InCrS3 in Cmc21, No. 36, 2D slab, 1 layer; r2SCAN+rVV10; ΔHf -0.86 eV/atom
TaW3Se6Te2 in Pmm2; DFT-r2SCAN (remark: doubtful: it includes the strain energy of another functional's geometry); ΔHf -0.53 eV/atom
Sc2GaSn3 in I41/amd, No. 141; DFT-r2SCAN; ΔHf -0.49 eV/atom
Sr2PdAuZn2 in Pmc21; PET-OMat-S (machine-learned potential); ΔHf -0.57 eV/atom
Sc3Hf2N4 in C2/m, No. 12; DFT-r2SCAN; ΔHf -1.88 eV/atom
BiNbO4 in P-1; optB88-vdW (remark: doubtful: it includes the strain energy of another functional's geometry); ΔHf -2.41 eV/atom
ordered Hf1.5Ti0.5NiSi2 in Amm2, No. 38; MACE-MPA-0 (machine-learned potential); ΔHf -0.75 eV/atom
In2Au4BiSb in Amm2, No. 38; PET-OMAD-S (machine-learned potential); ΔHf -0.12 eV/atom
Mg3SnSe4 in I-42m, No. 121; DFT-r2SCAN; ΔHf -1.09 eV/atom
Pd3V2S8 in P-3m1, No. 164; vdW-DF (remark: doubtful: it includes the strain energy of another functional's geometry); ΔHf -0.67 eV/atom
Ba6Au3SbAs2 in Immm, No. 71; PET-OMat-S (machine-learned potential); ΔHf -0.94 eV/atom
TiNb2TaC4 in P4/mmm, No. 123; DFT-PBEsol; ΔHf -0.75 eV/atom
ordered Mg0.5Hg0.5Te in C2/c, No. 15; r2SCAN+SOC; ΔHf -0.57 eV/atom
Ta2WB2 in P4/mbm, No. 127; DFT-r2SCAN; ΔHf -0.73 eV/atom
ordered Sr0.25Ca0.75ZrO3 in P-42m, No. 111; MACE-MPA-0+D3(BJ) (machine-learned potential); ΔHf -3.44 eV/atom
Al2Se3 in Cmc21, No. 36; r2SCAN+D3(BJ); ΔHf -0.98 eV/atom; vs measured: Al2Se3 (phase not stated): formation enthalpy -135 kcal/mol (298 K)
Zn4Sn4PNAs6 in P1; DFT-r2SCAN (remark: doubtful: it includes the strain energy of another functional's geometry); ΔHf -0.18 eV/atom
Ti4In in Immm, No. 71; DFT-HSE06 (remark: doubtful: it includes the strain energy of another functional's geometry); ΔHf -0.09 eV/atom
La3In5 in Cmcm, No. 63; DFT-HSE06; ΔHf -0.67 eV/atom
Zr5Sc3Pb8 in Cm, No. 8; optB86b-vdW (remark: doubtful: it includes the strain energy of another functional's geometry); ΔHf -0.20 eV/atom
Sc6Rh5Ge in Immm, No. 71; DFT-PBEsol; ΔHf -0.93 eV/atom
Au5Zn2Al2 in C2/m; TM (remark: doubtful: it includes the strain energy of another functional's geometry); ΔHf -0.20 eV/atom
LaNi4Si2 in I4/mcm, No. 140; PET-OMat-S (machine-learned potential); ΔHf -0.59 eV/atom
Sr3PbO5 in P-43m, No. 215; MACE-MPA-0 (machine-learned potential); ΔHf -2.24 eV/atom
Zn2GeTe4 in I-42m, No. 121; r2SCAN+SOC (remark: doubtful: it includes the strain energy of another functional's geometry); ΔHf -0.32 eV/atom
CaCo2Si2N in I4/mmm, No. 139; DFT (LDA) (remark: doubtful: it includes the strain energy of another functional's geometry); ΔHf -0.87 eV/atom
Ba3La6Co2Cu in P-31m, No. 162; DFT-r2SCAN; ΔHf 0.03 eV/atom
MgHg2Se3 in Cm, No. 8; DFT-HSE06; ΔHf -0.67 eV/atom
scheelite-type CaMoO4; mBEEF; ΔHf -2.83 eV/atom; vs measured: formation enthalpy -1541.4 kJ/mol (single crystal, 298 K)
La4CSe3 in P2/c, No. 13; DFT-HSE06 (remark: doubtful: it includes the strain energy of another functional's geometry); ΔHf -1.72 eV/atom
BaNiRuGe2 in I-4m2; r2SCAN+rVV10; ΔHf -0.52 eV/atom
Pt2Ni in I4/mmm; DFT-r2SCAN; ΔHf -0.12 eV/atom